Simulation summary

Crystal; Symmetry; Case; Functional; Remark; E_form [eV]
Cd2Hg2Se3Te; P1; neutral Se vacancy (site 1 of 3), 32-atom cell, from the pure elements; WC; doubtful: it includes the strain energy of another functional's geometry; 3.0
aluminum sulfide (Al2S3); R-3; neutral v_Al defect (site 2 of 3), 70-atom supercell, Al-rich conditions; r2SCAN meta-GGA; -; 6.8
Ag3Cu2Al3; P3m1; neutral Al_Cu defect (next to 3 Al and 9 Cu), 32-atom simulation cell, with respect to the elemental phases; MACE-MPA-0 (machine-learned potential); -; -0.3
Fr3IrF6; Fm-3m; neutral Fr vacancy (12-fold site), 40-atom cell, from the pure elements; r2SCAN meta-GGA; -; 2.9
Ta4NbV3C4; P3m1; neutral C_i defect, 48-atom simulation cell, with respect to the elemental phases; vdW-DF2; doubtful: it includes the strain energy of another functional's geometry; 0.0
MgSc3Au2; Pmc21; neutral v_Mg defect, 24-atom simulation cell, with respect to the elemental phases; PET-OMAD-S (machine-learned potential); -; 1.7
Sc2PAs; R-3m; neutral v_As defect, 28-atom simulation cell, with respect to the elemental phases; r²SCAN+D3(BJ); -; 3.4
AgCuIn4; Cccm; neutral In_Ag defect, 36-atom simulation cell, with respect to the elemental phases; HSE06 hybrid DFT; doubtful: it includes the strain energy of another functional's geometry; 0.7
Cd6HgSe7; R3m; neutral Hg_Cd defect (site 3 of 6), 42-atom simulation cell, with respect to the elemental phases; r2SCAN meta-GGA; -; 1.0
Mg3MnN3; Cmcm; neutral v_Mg defect (5-fold site), 28-atom simulation cell, with respect to the elemental phases; r2SCAN meta-GGA; -; 3.3
LaHCl2; P63/mmc; neutral v_La defect, 32-atom simulation cell, with respect to the elemental phases; rVV10; -; 8.4
NaInP; C2/m; neutral Na vacancy, 36-atom cell, from the pure elements; DFT (PBEsol); -; 1.4
Ca2Ir4Ga3Sn; P-4m2; neutral Sn_Ir defect (site 2 of 3), 30-atom simulation cell, with respect to the elemental phases; SevenNet-0 (machine-learned potential); -; -0.1
SrLaPt2P2; P-3m1; neutral La vacancy, 24-atom cell, from the pure elements; PET-OMat-S (machine-learned potential); -; 4.9
NbCu2; P63/mmc; neutral v_Cu defect (site 1 of 2), 36-atom supercell, Cu-rich conditions; r2SCAN meta-GGA; -; 1.5
Ni9Sn2Sb; I4/mmm; neutral v_Ni defect (site 2 of 4), 48-atom simulation cell, with respect to the elemental phases; HSE06 hybrid DFT; doubtful: it includes the strain energy of another functional's geometry; 0.7
ScZrP2; R-3m; neutral v_Sc defect, 52-atom simulation cell, with respect to the elemental phases; r2SCAN meta-GGA; doubtful; 4.1
Cs2TeI4; I4/mmm; neutral Cs vacancy, 28-atom cell, from the pure elements; PBEsol+D3(BJ); doubtful: it includes the strain energy of another functional's geometry; 4.0
Pt4SSe2Te5; P3m1; neutral v_Se defect (site 2 of 2), 36-atom simulation cell, with respect to the elemental phases; HSE06 hybrid DFT; doubtful: it includes the strain energy of another functional's geometry; 1.6
Ga8Te3SeS4; P1; neutral Te interstitial, 32-atom cell, from the pure elements; PBEsol+D3(BJ); doubtful: it includes the strain energy of another functional's geometry; 1.3
NaLiBe2P2; P-3m1; neutral Li vacancy, 54-atom cell, from the pure elements; r2SCAN meta-GGA; -; 2.6
Fe2CoPtB2; Fmm2; neutral B vacancy, 36-atom cell, from the pure elements; HSE06 hybrid DFT; doubtful: it includes the strain energy of another functional's geometry; -0.1
Mg3Sc2Au2Zn; P-4m2; neutral Zn_Au defect (14-fold site), 32-atom simulation cell, with respect to the elemental phases; r²SCAN+SOC; doubtful: it includes the strain energy of another functional's geometry; 1.1
WCr3; Fm-3m; neutral O_i defect, 32-atom supercell, W-rich conditions; DFT (PBEsol); -; -0.7